Simulation summary

Co3AgAl4 (Im-3m) / GGA-PBEsol / cell length a: 5.835 Å / crystal density: 6.564 g/cm3 / average nearest-neighbour interatomic distance: 2.527 Å / mean Ag–neighbor distance (8 nearest neighbors): 2.527 Å